First-principles data

Crystal; Symmetry; Case; Functional; Result
SnAgNi2; Fm-3m; biaxially strained by +1.2% in the (110) plane; LDA; "mean density of states in a window of roughly ±0.2 eV centred on E_F 0.566 states/eV per atom; Fermi velocity averaged over the Fermi surface 6.148 10⁵ m/s"
CSi7; P3m1; -; GFN1-xTB (tight binding); mean density of states in a window of roughly ±0.2 eV centred on E_F 0.044 states/eV per atom